Computed values

an extra Mo atom in amorphous W2N, relaxed from the largest voids, mean over sites | PBEsol on r2SCAN geometries (remark: the same calculation in r2SCAN missed its lab check; a learned potential made the glass; an estimate, as the glass settled further at some sites; some hops end in hardly any well; single hops understate the barrier to diffusion) | E_sol at the TS of the minimum-barrier hop (vs. bulk Mo) 1.54 eV
Ir-site Pt in amorphous Ir45Ta55, mean over sites | DFT (r2SCAN) (remark: a learned potential made the glass) | QTAIM charge of Pt -1.19 e | Bader atomic volume of Pt 18.9 Å³ | atomic magnetic moment of Pt 0 μB | nearest-neighbour distance from Pt 2.65 Å
CuAu-type GaInAs2, iridium atom occupying a gallium lattice site, an ordered alloy, in its lowest form at each charge | DFT (r2SCAN) (remark: not checked against measurements) | transition level ε(2+/1+) measured from the VBM 0.06 eV | pressure dependence of the (+2/+1) level above EV, d(ET − EV)/dP -18 meV/GPa | d(EC − ET)/dp, +2/+1 level 114 meV/GPa
TaI2 adsorbed on the Al-terminated Al3Ta(110) surface pre-covered by 9.3 C nm⁻², 1.4 nm² cell | rev-vdW-DF2 (remark: the surface itself rearranges; the layer rearranges into a lower form than its reference; a pose with a barely broken bond is lower; an adsorbed state may be short-lived; the layer has a lower arrangement that the search missed; the search may have missed a lower arrangement of the layer; may include a further rebuilding of the surface) | work-function difference between the surface with and without the adsorbate 0.28 eV | largest harmonic frequency of the adsorbed species 172 cm⁻¹
elementary step Al(CH3)ClI* → AlClI* + CH3* over Al/Cu-terminated η2-CuAl(001) with lattice axes ordered b < c < a | r2SCAN+rVV10//rev-vdW-DF2 (remark: this method puts whole depositions too far uphill) | energy change of the surface reaction, each species adsorbed on its own 0.31 eV
hexagonal 2H-MoTe2 (P63/mmc) with Te sites 1% occupied by Se (2.6×10²⁰ dopants/cm³), bulk layered crystal, periodic array of neutral dopants, at the undoped r2SCAN+rVV10 lattice, no spin-orbit coupling | r2SCAN on r2SCAN+rVV10 geometries (remark: not checked against measurements) | E_K − Ec in the undoped host 0.138 eV | change on doping in the energy of the conduction valley at K relative to the band edge -0.010 eV | depth of the valence valley at K below the valence band edge in the undoped host 0.071 eV | Δ(E_VBM − E_K) of the valence valley at K on doping 0.006 eV
bare Ag(111), ordered monolayer of the phosphonic acid C7H9O3P (R-PO(OH)2 → RPO3H* + ½ H2, R = benzyl), 4.63 molecules per nm², 2 per cell | rev-vdW-DF2 | average number of molecule–surface bonds 3 per molecule | mean bonding distance between oxygen in the molecule and silver in the surface 2.40 Å
homogeneous gas-phase protolytic reaction between W(NH2)2Br3 and NH3 producing W(NH2)3Br2 and HBr | ωB97X-D3(BJ) | W-N bond length in the first product (bond formed by the reaction) 1.94 Å | Mayer bond order of the new W-N bond in the first product 1.28 | first product's Hirshfeld charge on tungsten 0.57 e | distance between the newly bonded H and Br atoms in the second product 1.42 Å | Mayer bond order between the newly bonded H and Br atoms in the second product 0.99
cobalt (Fm-3m), atomic hydrogen adsorbed on the (111) surface, unreconstructed, with the B step (close-packed, with a triangular microfacet), on the vicinal (332) surface with terraces 11.3 Å wide, one H per 7.3 Å of step, with H in the terrace's middle, in an hcp hollow, bonded to 3 Co of the terrace | DFT-PBEsol | H magnetic moment 0.0 μB
reaction RhCp(CO)2* → Rh(CO)2* + (Cp)* on Rh(211) precovered with 7.9 NH per nm², 1.78 nm² cell | harmonic transition-state theory on RPBE//rev-vdW-DF2 (remark: an adsorbate's ring lies on the surface, and has nearly left its metal; may be too fast, as any rise to the separated fragments isn't counted) | lg(k_fwd/s⁻¹) at 200 °C 8.4 | lg(k_fwd/s⁻¹) at 300 °C 9.2 | lg(k_fwd/s⁻¹) at 400 °C 9.8
β-Si3N4(0001) with NH2 and NH coverages of 6.0 and 6.0 nm⁻², band of the N-H stretch of weakly hydrogen-bonded NH2 bonded to Si (one mode per cell) at the reacting site before the step N-HfCl2(NH2)* + NH3 → N-HfCl(NH2)2* + HCl (earlier: HfCl4 binds at N-H and loses Cl as HCl, then NH3 replaces the grafted group's Cl with NH2, releasing HCl), 1.5 nm² cell | r2SCAN+rVV10 (remark: such values missed their lab check in r2SCAN+rVV10; rough for a hydrogen-bonded group) | anharmonicity-corrected wavenumber (Morse model) 3179 cm⁻¹
solid CoO (Fm-3m), etch reaction CoO(s) + 2 CH3COOH(g) → Co(CH3COO)2(g) + H2O(g) | RPBE//r2SCAN+rVV10 (remark: only r2SCAN+rVV10 has a lab check's verdict; another spin state is close in energy) | total reaction energy per atom removed 0.13 eV
monoclinic ZrO2 (P21/c), Al on Zr's site next to interstitial H, charge -1, spin 1/2, about C1 symmetry, nucleus: Zr with 7 O at 2.03 to 2.31 Å, 3.92 Å from the atom with the most spin | r2SCAN on HSE06 geometries (remark: hardly checked against measurements for such a metal; this charge is never the stable one; the orbital term is left out, and may be large; the isotropic part lacks core polarization; in a test radical the isotropic part was over 25% off the all-electron value) | Zr-91 spin-dipolar hyperfine constant A_dip (A∥ = A_iso + 2A_dip) 1.05 MHz
3C-SiC (F-43m), Ag on Si's site, 3C polytype, charge +1, spin 1, about C3v symmetry, nucleus: Si with 4 C at 1.87 to 1.89 Å, 3.76 Å from the atom with the most spin, mean of 3 alike | DD-PBE0 on HSE06 geometries (remark: the isotropic part lacks core polarization) | A_iso(²⁹Si) -2.85 MHz | anisotropic ²⁹Si hyperfine constant b (A∥ = a + 2b) -0.31 MHz
gas-phase abstraction by OH from Ir(EtCp)(CO)2, giving Ir(cyclo[C(CH2CH2)CHCHCHCH])(CO)2 and H2O | ωB97X-D3(BJ) | bond length r(C–H) (reactant 1, reacting bond) 1.10 Å | Mayer bond order in reactant 1 of the C–H bond involved in the reaction 0.97 | Hirshfeld partial charge on the Ir atom of the first reactant 0.04 e | q_Hirshfeld(C) at the reaction site in the first reactant -0.12 e
the aqueous cleavage of the Si-Si bond of Si(SiH3)(SnH3)(OH)-SiH3 (a cluster model of SiGeSn) by HF2⁻, 3 further explicit waters, etchant at 1 mol/L, associative path | LC-ωPBE-D3(BJ)/SMD//B3LYP-D4 (remark: this method missed its lab check) | relative free energy ΔG of the adduct IM1 at 25 °C (separated reactants taken as zero) 41.9 kJ/mol | relative Gibbs energy ΔG of INT2 (bond cleaved, incoming group bound to the central atom, 25 °C, separated reactants as zero) 88.6 kJ/mol | G_rel of the 3rd TS (H transfer, T = 25 °C, zero at separated reactants) 87.1 kJ/mol | relative Gibbs energy of the post-reaction complex (25 °C, separated reactants as zero) -70.9 kJ/mol
wurtzite AlN with 16.7% Zn and 16.7% Si on the cation sublattice, (0001) film at +2% biaxial strain, one quasi-random Al32Zn8Si8N48 cell, uniform polarization reversal through the layered hexagonal structure | r2SCAN+rVV10 | average anion displacement during polarization switching, measured against the cations 1.142 Å | effective charge of an anion over its travel -3.02 e
non-crystalline In–Ga–Zn oxide with [In]:[Ga]:[Zn] = 1:1:2, O atom (bonded to 2 In and 1 Ga; 3.91 Å from the defect) at an O vacancy holding two H (charge +2; as one H on metal and a hydroxyl; the missing O was bonded to 1 In, 1 Ga and 2 Zn; nearest metals Zn at 2.0 Å, Zn at 2.0 Å, In at 2.2 Å, Ga at 2.4 Å and Zn at 3.4 Å) | DFT (r2SCAN) (remark: not checked against measurements; a learned potential made the glass; without the cell's charged background, about 0.2 eV higher per unit of positive charge; with the core hole its sign may differ) | initial-state contribution to the O 1s binding energy shift from the average over O atoms in the defect-free film -0.08 eV | initial-state O 1s core-level shift (CLS) from the same atom's binding energy in the pristine structure 0.04 eV
an extra Sn atom in amorphous TiB2, relaxed from the largest voids, mean over sites | RPBE on r2SCAN geometries (remark: the same calculation in r2SCAN missed its lab check; a learned potential made the glass; the glass settled further at some sites; single hops understate the barrier to diffusion) | Em of the easiest single hop 2.98 eV
initially pristine α-MoO3(010) with HCl adsorbed at 0.8 nm⁻², reaction HCl(g) → HCl(surface, split or whole), 1.29 nm² cell | rev-vdW-DF2//r2SCAN+rVV10 (remark: not checked against measurements; the slab may be too thin) | coverage-averaged reaction energy, 0 → this coverage -0.14 eV
hexagonal gallium nitride, aluminum–vacancy defect pair (Al(Ga)–V(Ga)), charge -1, C1 symmetry, local vibrational mode: the 3rd highest of 5, in a phonon gap | RPBE at r2SCAN's lattice (remark: its lab check passed, but had no case like this) | harmonic vibrational frequency 388 cm⁻¹
oxygen vacancy near the a-ZrO2/a-SiO2 interface, 4.0 Å into the amorphous ZrO2 from interface 2, at a site bonded to 3 Zr | hybrid DFT (HSE06) (remark: one site in one model; the glass itself may hold the carrier; this method missed its lab check) | Et − Ev (0/-1), a-ZrO2 4.77 eV | conduction band minimum of amorphous ZrO2 minus the (0/-1) charge transition level 0.29 eV | Et − Ev (0/-1), a-SiO2 5.30 eV | conduction band minimum of amorphous SiO2 minus the (0/-1) charge transition level 2.17 eV
clean (110) surface of InAs, surface As atom (bonded to 3 In, and to Si of the adsorbate; 0.4 Å below the adsorbate-free surface's top heavy atom) beside the adsorbed product of the step SiH3(NiPr2) → SiH3* + NiPr2*, coverage 0.64 per nm² | HSE06 ΔSCF on r2SCAN+rVV10 geometries (remark: its lab check passed, but had no case like this; its calibration, in a metal, may not carry over; the product may have lower forms) | binding energy Eb of the arsenic 3d5/2 level with respect to the vacuum level of the surface without adsorbates (calibrated to one measured line) 45.75 eV
the aqueous cleavage of the Hf-N bond of Hf(OH)3-NHHf(OH)3 (a cluster model of the oxidised surface of a nitride of Hf) by acid hydrolysis with H3O⁺, 3 further explicit waters, etchant at 1 mol/L, hydrolysis | ωB97M-V/SMD//B3LYP-D4 (remark: this method missed its lab check; includes the metal's uptake of water; the metal may hold too few waters; forms with a further bridge, which can be much lower, were left out) | G(reactant complex) − G(separated reactants) at 25 °C -197.4 kJ/mol
zinc blende Al0.75Sc0.25N with Mg on 8.33% of the cation sites and Hf on 8.33% of the cation sites, stress-free, one quasi-random Al28Sc12Hf4Mg4N48 cell | DFT-PBEsol (remark: not checked against measurements) | energy relative to the wurtzite phase 112.6 meV per formula unit
gaseous CuF2, name: copper difluoride | G0W0@ωB97X-D3(BJ)//ωB97X-D3(BJ) (remark: not checked against measurements) | binding energy of occupied level 7, counted from the highest, with levels of like energy grouped 16.4 eV | binding energy of occupied level 8, counted from the highest, with levels of like energy grouped 17.0 eV | binding energy of occupied level 9, counted from the highest, with levels of like energy grouped 17.5 eV | binding energy of occupied level 10, counted from the highest, with levels of like energy grouped 18.4 eV | binding energy of occupied level 11, counted from the highest, with levels of like energy grouped 35.7 eV
nitrogen dangling bond with two N–Si back bonds near the interface between SiO2 and Si3N4, 4.9 Å into the amorphous Si3N4 from interface 1, total charge +1, reaction: N-H → bare N + H on a nearby anion | hybrid DFT (HSE06) (remark: one path at one site in one model; may include a change elsewhere in the stack; not checked against measurements) | energy of the transition state relative to the neutral passivated site alone and a hole at the valence edge of amorphous Si3N4 2.10 eV
aqueous [Pt(HSO4)(H2O)3]⁺ ion, square planar, singlet, ligand bound by 1 sulfuryl O, protonated at sulfuryl O; ligand, in any protonation state: sulfate | ωB97M-V/SMD//B3LYP-D4 with 12 explicit outer waters | net intrinsic atomic orbital charge of the outer-sphere water molecules 0.56 e
the reaction WOCl4* + Si* → WOCl3* + SiCl* on Si-terminated tetragonal WSi2(112) precovered with 14.5 Si per nm², 1.24 nm² cell | r2SCAN+rVV10//rev-vdW-DF2 (remark: this method puts whole depositions too far uphill; the surface itself rearranges; the layer rearranges into a lower form than its reference; the search may have missed a lower arrangement of the layer) | energy change of the surface reaction, each species adsorbed on its own -1.05 eV
MoO2F2(a) → MoOF2(a) + O(a) on the Mo(110) surface with a preadsorbed oxygen density of 10.7 atoms/nm², 1.12 nm² cell | harmonic transition-state theory on optB88-vdW//rev-vdW-DF2 (remark: the same calculation in rev-vdW-DF2 missed its lab check on clean surfaces' barriers; the layer has a lower arrangement that the search missed; the barrier may be far too high, as the path may not begin at the reactant's lowest pose; the layer rearranges into a higher form than its reference, and a lower one may exist) | log10 of the reactive uptake coefficient at 300 °C, excluding site blocking by the layer 0.0
first intermediate in the aqueous cleavage of the Si-O bond of SiF3-OHf(OH)3 (a cluster model of a silicate of Hf) by water, 3 further explicit waters, in pure water, associative path; at this point: adduct | ωB97M-V/SMD//B3LYP-D4 | Si-O WBO (bond to leaving group) 0.75 | intrinsic atomic orbital (IAO) charge on the Si center 1.98 e | IAO charge on the leaving O -0.94 e
zinc-blende BP (F-43m), Al on B's site, neutral | r2SCAN + T-matrix (remark: not checked against measurements) | lowest phonon resonance frequency (sharp or broad resonance) in the scattering phase shifts 6.2 THz